Simulation summary

Within r2SCAN+rVV10, monoclinic AuNb₂S₆ (space group No. 12) is found to have an absorption of a small sphere in water (400 to 700 nm) of 8.0 μm²/μm³ and an absorption of a small sphere in water (700 to 1350 nm) of 6.2 μm²/μm³.
LaMgSi3 (space group Cmcm) was studied in DFT (r2SCAN), where its absorption of a small sphere in water (400 to 700 nm) equals 15 μm²/μm³ and its absorption of a small sphere in water (700 to 1350 nm) equals 5.1 μm²/μm³.
tetragonal BaCu₄SbAs₂ (space group No. 123) was studied in DFT (r2SCAN), where its absorption of a small sphere in water (400 to 700 nm) equals 21 μm²/μm³ and its absorption of a small sphere in water (700 to 1350 nm) equals 10 μm²/μm³.
cubic Gd₃Ni₆Al₂ (space group No. 229) was studied in DFT (r2SCAN), where its absorption of a small sphere in water (400 to 700 nm) equals 18 μm²/μm³ and its absorption of a small sphere in water (700 to 1350 nm) equals 4.3 μm²/μm³.
Within DFT (r2SCAN), hexagonal EuCdSn (space group No. 186) is found to have an absorption of a small sphere in water (400 to 700 nm) of 11 μm²/μm³ and an absorption of a small sphere in water (700 to 1350 nm) of 2.5 μm²/μm³.
Within DFT (r2SCAN), cubic YScRuIr (space group No. 216) is found to have an absorption of a small sphere in water (400 to 700 nm) of 20 μm²/μm³ and an absorption of a small sphere in water (700 to 1350 nm) of 6.0 μm²/μm³.
Within DFT (r2SCAN), orthorhombic Ba₂Au₃Si (space group No. 25) is found to have an absorption of a small sphere in water (400 to 700 nm) of 23 μm²/μm³ and an absorption of a small sphere in water (700 to 1350 nm) of 6.6 μm²/μm³.
rhombohedral Sr₂N (space group No. 166) was studied in r2SCAN+rVV10, where its absorption of a small sphere in water (400 to 700 nm) equals 13 μm²/μm³ and its absorption of a small sphere in water (700 to 1350 nm) equals 14 μm²/μm³.
orthorhombic CaAgSn₂ (space group No. 63) was studied in DFT (r2SCAN), where its absorption of a small sphere in water (400 to 700 nm) equals 13 μm²/μm³ and its absorption of a small sphere in water (700 to 1350 nm) equals 5.9 μm²/μm³.
Within DFT (r2SCAN), cubic Ta₆CrAl (space group No. 200) is found to have an absorption of a small sphere in water (400 to 700 nm) of 12 μm²/μm³ and an absorption of a small sphere in water (700 to 1350 nm) of 3.0 μm²/μm³.
Within DFT (r2SCAN), tetragonal Ca₂Pd₅Bi (space group No. 107) is found to have an absorption of a small sphere in water (400 to 700 nm) of 19 μm²/μm³ and an absorption of a small sphere in water (700 to 1350 nm) of 5.4 μm²/μm³.
orthorhombic Sc₂RhGa₃ (space group No. 69) was studied in DFT (r2SCAN), where its absorption of a small sphere in water (400 to 700 nm) equals 15 μm²/μm³ and its absorption of a small sphere in water (700 to 1350 nm) equals 4.8 μm²/μm³.